When Ni(CO)2 adsorbed on Al/Ni-terminated NiAl(110) precovered with 5.3 Al(CH3) per nm² (0.94 nm² cell) is calculated with rev-vdW-DF2, the shortest Ni-Al distance (adsorbate Ni, surface Al) is 2.46 Å, the shortest Ni-Ni bond length at the adsorbate/surface interface is 2.51 Å, the shortest C-Ni distance (adsorbate C, surface Ni) is 1.86 Å, the longest nickel-carbon bond length in the adsorbate is 1.97 Å and the longest carbon-oxygen bond length in the adsorbate is 1.18 Å.